Crystal	System	Theory	Remark	Result
SiO2(101) (α-cristobalite, 4.9 single silanols/nm²)	band of the rock of CH3 bonded to N (mixed with the antisymmetric N-C stretch of CH3 bonded to N; bend of OH bonded to Si; the 2nd highest in wavenumber of 3 such; 10 modes per cell) at the reacting site after the step O-SiMe3* + Sn(NMe2)4 → O-Sn(NMe2)3* + SiMe3(NMe2) (earlier: SiMe3(NMe2) binds at O-H and loses NMe2 as HNMe2), lateral cell size 1.6 nm²	r2SCAN+rVV10	such values missed their lab check in r2SCAN+rVV10; the product may have lower forms	intensity-weighted band centre (harmonic) 1115 cm-1; harmonic frequency of the deuterated isotopologue (D replacing H) 867 cm-1
aminated monoclinic-phase HfO2(001) surface with 3.8 nm⁻² bridging NH2 plus 3.8 nm⁻² bridging OH	band of the scissor of NH2 bonded to two Hf (one mode per cell) at the reacting site after the step N-H* + MoO2Cl2 → N-MoO2Cl* + HCl, lateral cell size 1.1 nm²	rev-vdW-DF2	such values missed their lab check in r2SCAN+rVV10; the product may have lower forms	wave number (harmonic) 1522 cm-1
pristine Si(001)(2×1)	band of the scissor of GeH2 bonded to Ge (mixed with the scissor of GeH2 bonded to two Ge; one mode per cell) at the reacting site after the step Ge2H6(g) → Ge2H5* + H* (at the two atoms of one dimer (bare Si and bare Ge)), lateral cell size 2.4 nm²	r2SCAN+rVV10	the product may have lower forms	wave number (harmonic) 831 cm-1; harmonic frequency of the deuterated isotopologue (D replacing H) 592 cm-1
amorphous InGaZnO4 with 6.9 OH per nm²	band of the W-F stretch of F bonded to W (the higher in wavenumber of 2 such; one mode per cell) at the reacting site after the step O-H* + O-WF5* → (O)2WF4* + HF (earlier: WF6 binds at O-H and loses F as HF), 1.2 nm² cell	GGA-PBEsol	such values missed their lab check in r2SCAN+rVV10; one small patch, and a learned potential made the glass; the product may have lower forms	wave number (harmonic) 679 cm-1
β-Si3N4(0001) covered with NH2 (6.0 nm⁻²) and NH (6.0 nm⁻²)	band of the symmetric N-H stretch of weakly hydrogen-bonded NH2 bonded to Si (4 modes per cell) at the reacting site before the step Ru(chd)(CO)3 → Ru(chd)(CO)2* + CO (chd = 1,3-cyclohexadiene), lateral cell size 1.5 nm²	r2SCAN+rVV10	such values missed their lab check in r2SCAN+rVV10	intensity-weighted band centre (harmonic) 3498 cm-1; harmonic frequency of the deuterated isotopologue (D replacing H) 2529 cm-1
zinc oxide ZnO	sulfur incorporated on the oxygen sublattice (SO), charge 0, C3v symmetry, local vibrational mode: the highest of 2, 2-fold degenerate, in a phonon gap	RPBE at r2SCAN's lattice	its lab check passed, but had no case like this	wave number within the harmonic approximation 366 cm-1
beta-Ga2O3	lithium–beryllium complex (Li_i–Be_Ga), charge 0, at a 4-fold site of Ga, Cs symmetry, local vibrational mode: the 2nd highest of 2, shared by the defect's Li and Be	PBEsol at r2SCAN's lattice	its lab check passed, but had no case like this	wave number within the harmonic approximation 891 cm-1
hydroxylated α-Al2O3(1-102), with 4.1 terminal OH and 4.1 bridging OH per nm²	band of the bend of OH bonded to three Al (the highest in wavenumber of 4 such; 3 modes per cell) at the reacting site after the step O-H* + HfCl4 → O-HfCl3* + HCl, 1.2 nm² cell	r2SCAN+rVV10	such values missed their lab check in r2SCAN+rVV10; the product may have lower forms	intensity-weighted band centre (harmonic) 1225 cm-1; harmonic frequency of the deuterated isotopologue (D replacing H) 898 cm-1